Computed values

Q: What does LDA give for Zn2CdInGa2 (space group P4mm) (remark: doubtful: it includes the strain energy of another functional's geometry)?
A: The mixing energy relative to ZnInGa and ZnCdGa in the P4/nmm structure is 2.316 meV/atom.